BEEF-vdW predicts that YCu3Al2 (space group #191) has a formation energy of -0.34 eV per atom.